| Formula | Symmetry | System | Method | Remark | Result |
|---|---|---|---|---|---|
| O-atom transfer RhCl(CO)2(g) + N2O(g) → RhOCl(CO)2(g) + N2(g) | - | - | ωB97M-V//ωB97X-D3(BJ) | this method missed its lab check on transition metals' reaction enthalpies | ΔrH(298 K) -66.6 kJ mol⁻¹; reaction Gibbs energy ΔrG at 100 °C and 1 bar -70.1 kJ mol⁻¹; reaction Gibbs energy ΔrG at 200 °C and 1 bar -71.2 kJ mol⁻¹; reaction Gibbs energy ΔrG at 300 °C and 1 bar -72.4 kJ mol⁻¹; reaction Gibbs energy ΔrG at 400 °C and 1 bar -73.6 kJ mol⁻¹ |
| Si–N bond cleavage by aqueous HF2⁻ in the silicon nitride cluster model SiF3-NHSiH3 | - | no further explicit waters, etchant at 1 mol/L, associative path | LC-ωPBE-D3(BJ)/SMD//B3LYP-D4 | this method missed its lab check; with so few waters the separated reactants lie too high, so the etchant seems too reactive; ωB97M-V's Si-N barriers are far below those from measured etch rates | activation free energy at 25 °C (largest rise from the reactants or any earlier minimum) 37.7 kJ mol⁻¹; log₁₀(k_TST/s⁻¹) per bond (25 °C, [etchant] = 1 M) 6.2 |
| an isolated pair of neutral Zr and Pt atoms | - | lowest electronic state found, the interaction energy over the bare nuclei's repulsion | scalar-relativistic r2SCAN | not checked against measurements | screening function φ(0.35 Å) 0.0817; screening function φ(0.4 Å) 0.0642; screening function φ(0.45 Å) 0.0506; screening function φ(0.5 Å) 0.0398; screening function φ(0.6 Å) 0.0257; screening function φ(0.7 Å) 0.0173 |
| bare wurtzite ZnO(10-10) | - | surface O atom (bonded to 3 Zn, and to Hf of the adsorbate; 1.1 Å below the adsorbate-free surface's top heavy atom; one of 2 alike) beside the adsorbed product of the step Hf(NMe2)3* → Hf(NMe2)2* + NMe2* (earlier: Hf(NMe2)4 dissociates at its bond to NMe2), coverage 0.75 per nm² | r2SCAN+rVV10 | the product may have lower forms | shortest O–Zn bond length 1.96 Å; largest bond length d(O–Zn) 2.10 Å; substrate–adsorbate bond distance d(O–Hf) 2.03 Å |
| unmodified TiN (100) surface | - | ordered monolayer of the carboxylic acid C7H6O2 (R-COOH → RCOO* + ½ H2, R = phenyl) | BEEF-vdW on rev-vdW-DF2 geometries | this kind of calculation missed its lab check | packing density with the lowest energy per molecule among 3.2, 3.74 and 4.48 3.74 molecules/nm² |
| reaction MoH2Cp2* → MoH2(cyclo[CCHCHCHCH])(Cp)* + H* on Si-terminated tetragonal MoSi2(112) precovered with 15.7 Si per nm² | - | in-plane cell area 1.65 nm² | rev-vdW-DF2 | this method missed its lab check on clean surfaces' barriers; the surface itself rearranges; the layer rearranges into a lower form than its reference; an adsorbed state may be short-lived; the barrier may be far too high, as the path may not begin at the reactant's lowest pose; the search may have missed a lower arrangement of the layer; the layer is metastable | activation energy from the adsorbed reactant 2.29 eV |
| Mo_i in amorphous HfSiO4 | - | most stable site in each amorphous cell, cell-averaged | DFT-r2SCAN | not checked against measurements; a learned potential made the glass | (3+/4+) level relative to the valence band maximum 0.91 eV; (2+/3+) level relative to the valence band maximum 2.12 eV; (+/2+) level relative to the valence band maximum 3.06 eV |
| NiLuB4 | Pbam | after r2SCAN structural relaxation, unit cell with c < a < b | DFT-r2SCAN | - | average Fermi velocity 4.01 ×10⁵ m/s |